First-principles data

crystal & symmetry & functional & result \\
\hline
La2Rh2Al & C2/c & DFT (r2SCAN) & resistivity times mean free path along worst axis 43.5 ×10⁻¹⁶ Ω m² \\
PaBr11 & P-1 & r2SCAN+rVV10 shifted to the HSE06 gap & refractive index at long wavelengths 2.21; electronic permittivity 4.86; refractive index at 589 nm 2.41; birefringence at long wavelengths 0.737; birefringence at 589 nm 0.985; Abbe number 6.4 \\
Sr3Pt7Au2 & R-3m & DFT (r2SCAN) & elastic constant (C11) 214 GPa; elastic constant (C12) 104 GPa; elastic constant (C13) 91.6 GPa; elastic constant (C33) 241 GPa; elastic constant (C44) 43.1 GPa; elastic constant (C14) 6.5 GPa \\
TiRu5Ga4 & P4/mmm & DFT (r2SCAN) & states at the Fermi level per eV per atom of its element (Ti 3d) 0.28; states at the Fermi level per eV per atom of its element (Ru 4d) 1.20; states at the Fermi level per eV per atom of its element (Ga 4s) 0.009; states at the Fermi level per eV per atom of its element (Ga 4p) 0.14 \\
MgFe2SbO6 & P1 & r2SCAN+U & electron density of states mass 13 m_e; effective density of conduction states at 300 K 1.1e+21 per cm³; distance to the next conduction band of its spin 0.06 eV; distance to the conduction bottom of the other spin 0.61 eV; hole mass 18 m_e; hole density of states mass 13 m_e \\
Mn3P & I-4 & DFT (r2SCAN) & bulk modulus 78 GPa \\
Rb2AgHg2Cl8 & C2/m & r2SCAN+rVV10 & distance to the next valence band of its spin 0.99 eV \\
MnNiIrGa & I-4m2 & r2SCAN with spin–orbit coupling & magnetic anisotropy constant 7.76 MJ/m³; magnetic anisotropy energy 2.5 meV per magnetic atom \\